Formula	Space group	Theory	Result
La2CrIr3As4	P-4m2	r2SCAN	La 5d contribution to N(EF) in states per eV per La atom 0.40; La 4f contribution to N(EF) in states per eV per La atom 0.10; Cr 3d contribution to N(EF) in states per eV per Cr atom 0.46; Ir 5d contribution to N(EF) in states per eV per Ir atom 0.38; As 4s contribution to N(EF) in states per eV per As atom 0.035; As 4p contribution to N(EF) in states per eV per As atom 0.22
Nb3Fe	Pm-3n	r2SCAN	Nb 4d contribution to N(EF) in states per eV per Nb atom 0.65; Fe 3d contribution to N(EF) in states per eV per Fe atom 0.71